Calculated properties

Formula	Symmetry	System	Method	Remark	Isotropic ²⁹Si hyperfine parameter A_iso [MHz]	b(²⁹Si) (A∥ = a + 2b) [MHz]
4H-SiC	No. 186	O_C-Si_C pair, 4H polytype, charge +1, spin 1/2, on the hexagonal site of C and the quasi-cubic site of C, about Cs symmetry, nucleus: Si with 3 C at 1.87 Å, with the most spin	HSE	this charge is never the stable one; the isotropic part lacks core polarization	-390	-64.5
Si	-	In_Si-Ni_i pair, charge 0, spin 1/2, about Cs symmetry, nucleus: Si with 1 Ni at 2.27 Å and 4 Si at 2.34 to 2.45 Å, 2.27 Å from the atom with the most spin	DD-PBE0 on HSE06 geometries	the isotropic part lacks core polarization	-5.37	-8.58